DFT results

Crystal	Symmetry	Case	Theory	Calculated band gap [eV]
WVS4	Pmmn	sheet, 2 layers	PBE+SOC	0.00